First-principles data

We ran PBEsol on Pb3Ta2O8 [C2] and found that its mean distance from the Ta site to its 4 nearest neighbours is 1.892 Å.